First-principles data

At the DFT (PBEsol) level, the (110) facet of Nb$_{5}$C$_{2}$ (space group C2/c) (10.0 Å film) shows a work function φ of 3.98 eV.
At the HSEsol level, a (010) surface slab of CoPt$_{3}$Ni$_{3}$ (about 7 Å thick (on the ordered crystal's own axes), with Au for the outermost Pt) shows a work function φ of 4.82 eV.
At the v2-sregTM level, the (001) surface of MgScPt (space group Pnma) (4.1 Å film) shows a work function φ of 2.97 eV.
At the HSE12s level, the (010) surface of Ca3Mg2In3 (space group Immm) (7.4 Å film) shows a work function φ of 3.27 eV.
At the r2SCAN meta-GGA level, the (100) surface of HfNb2TiO8 (space group Cmm2) (10.1 Å film) shows a work function φ of 4.24 eV.
At the HSEsol level, a neutral missing Cl atom in a sheet of AgBrCl (36-atom cell) (remark: doubtful: the run may have ended in a false, metastable or unconverged electronic or spin state) shows a work function φ of 6.75 eV.
According to r²SCAN+SOC, the (100) facet of Ca$_{5}$LaN$_{4}$ (space group C2/m) (22.7 Å film) has a work function φ of 3.12 eV.
According to DFT-LDA, the (100) surface of RbCuFCl2 (space group I4/mcm) (14.6 Å film) has a work function φ of 6.48 eV.
At the DFT-LDA level, the (110) surface of galena (PbS) (space group Fm-3m) (10.4 Å film) shows a work function φ of 4.62 eV. Experiment gives PbS (Fm-3m) a work function of 4.8 eV.
According to optB88-vdW, the (11-20) facet of TiNbMo (space group P3m1) (11.2 Å film) has a work function φ of 4.16 eV.
According to r2SCAN meta-GGA, the (101) facet of Sc$_{5}$PtAu$_{4}$ (space group P4/mmm) (6.6 Å film) has a work function φ of 3.44 eV.
At the r2SCAN meta-GGA level, the (110) facet of Ca$_{5}$Pd$_{4}$Ag (space group P4/mmm) (9.9 Å film) shows a work function φ of 2.95 eV.
According to r2SCAN meta-GGA, the (110) facet of Fe$_{2}$Pt$_{3}$Ni (space group P4/mmm) (7.6 Å film) has a work function φ of 4.99 eV.
According to HSE12s, the (10-11) facet of Ni$_{2}$H (space group P-3m1) (9.6 Å film) (remark: doubtful) has a work function φ of 4.02 eV.
According to r²SCAN+rVV10, the (100) facet of FeTi$_{2}$Si$_{2}$ (space group P4/mbm) (12.0 Å film) (remark: doubtful) has a work function φ of 4.10 eV.
At the DFT (PBEsol) level, the (11-20) facet of Y$_{2}$TeS (space group R3m) (4.0 Å film) shows a work function φ of 3.48 eV.
At the optPBE-vdW level, the (100) facet of SrCuIn$_{3}$ (space group I4mm) (9.0 Å film) shows a work function φ of 3.74 eV.
At the r²SCAN+D3(BJ)-ATM+SOC level, the (110) facet of Ta$_{2}$NbAsP$_{2}$ (space group Amm2) (9.5 Å film) shows a work function φ of 4.48 eV.
At the r²SCAN+rVV10 level, Cl substituting for Se (next to 2 Mn and 3 Ni) in a sheet of MnCoNiSe3 (1 in 18) (remark: doubtful) shows a work function φ of 5.30 eV.
At the HSE06 hybrid DFT level, the (100) facet of YPdBC (space group P4/nmm) (5.6 Å film) shows a work function φ of 3.74 eV.
According to r2SCAN meta-GGA, the (101) surface of Ta4FeRh (space group P4/mcc) (3.9 Å film) has a work function φ of 4.25 eV.
According to HSE06 hybrid DFT, the (110) surface of Ir5InAl4 (space group P4/mmm) (8.4 Å film) has a work function φ of 5.02 eV.
At the SOGGA level, the (001) facet of FeCo$_{2}$ (space group C2/m) (15.8 Å film) shows a work function φ of 4.29 eV.
At the HSE06 hybrid DFT level, a (001) surface slab of ThC (about 8 Å thick, with Zr for the outermost Th) shows a work function φ of 4.44 eV.
At the rev-vdW-DF2 level, an ultrathin sheet of HfTe$_{2}$ (space group R-3m) (3 layers) (remark: doubtful) shows a work function φ of 4.93 eV.
At the optB86b-vdW level, a (110) surface slab of MgYPt$_{2}$ (about 7 Å thick, with Al for the outermost Mg) (remark: doubtful) shows a work function φ of 3.88 eV.
According to DFT (PBEsol), the (010) facet of NbV$_{2}$W$_{3}$Mo$_{6}$ (space group Cmmm) (4.7 Å film) has a work function φ of 4.09 eV.
At the HSE06 hybrid DFT level, the (100) facet of TiAl$_{3}$N$_{4}$ (space group I4/mmm) (8.2 Å film) shows a work function φ of 1.86 eV.
According to r²SCAN+SOC, the (110) surface of Ta2Mo3 (space group P4/mmm) (9.0 Å film) has a work function φ of 4.59 eV.
At the r²SCAN+SOC level, the (10-10) surface of Pd6Sb2P (space group P-62m) (18.0 Å film) shows a work function φ of 4.65 eV.
At the r2SCAN meta-GGA level, the (10-10) surface of Ca3NiAl3Si2 (space group P-62m) (5.9 Å film) shows a work function φ of 3.36 eV.
At the DFT-LDA level, a (100) surface slab of Zr$_{4}$N$_{5}$ (about 11 Å thick, with C for the outermost N) shows a work function φ of 3.04 eV.